According to PBE, MgZn4O5 [R-3m] (+1.12% shear strain between [0001] and [11-20]) has an electron effective mass of 0.20 electron masses.
According to PBEsol, Mg2HgSeTe2 [I-4m2] has an electron effective mass of 0.09 electron masses.
At the rev-vdW-DF2 level, orthorhombic metatelluric acid [P2_12_12_1] (under biaxial strain of -2.25% in the (001) plane) shows an electron effective mass of 0.56 electron masses.
According to LDA, rhombohedral RbLaF4 [R-3m] (remark: doubtful) has an electron effective mass of 9.29 electron masses.
At the GLLB-SC level, a sheet of CaH4ZnO4 (+1% biaxial strain in its plane) shows an electron effective mass of 0.59 electron masses.
According to rev-vdW-DF2, orthorhombic GaAl2BN4 [Pmm2] has an electron effective mass of 0.35 electron masses.
According to rVV10, rhombohedral YScAl2N4 [R-3m] has an electron effective mass of 0.34 electron masses.
At the PBE level, monoclinic In2AlGaMg2O8 [Pm] (+1% [001] uniaxial strain) shows an electron effective mass of 0.27 electron masses.
At the PBEsol+D3(BJ) level, vacancy-ordered double perovskite cesium chlorostannate [Fm-3m] (+2.4% [001] uniaxial strain) shows an electron effective mass of 0.56 electron masses.
According to PBE, tetragonal ordered Hf0.5Ti0.5O2 [P-4m2] (fixed HfSnO4 cell) (remark: doubtful) has an electron effective mass of 1.17 electron masses.
At the PBE level, Os2P2NF [Pc] shows an electron effective mass of 1.07 electron masses.
According to PBEsol+SOC, a sheet of GaSBr (+1% in-plane biaxial strain) (remark: doubtful) has an electron effective mass of 0.32 electron masses.
According to GFN1-xTB (tight binding), MoWS2Se2 [P-6m2] has an electron effective mass of 0.59 electron masses.
According to PBEsol, GeSi3O8 [P3] (at 3 GPa) has an electron effective mass of 0.60 electron masses.
At the GFN1-xTB (tight binding) level, rhombohedral GeSi6 [R3m] (under biaxial strain of +1% in the (0001) plane) shows an electron effective mass of 0.37 electron masses.
At the PBE level, monoclinic Nb2S5 [C2] shows an electron effective mass of 2.12 electron masses.